According to PET-OMat-S (machine-learned potential), PtTaNbTe6 (space group Cm) (remark: doubtful: it includes the strain energy of another functional's geometry) has a formation energy referenced to the C2/m phases of PtNb2Te6 and PtTa2Te6 of 0.793 meV per atom.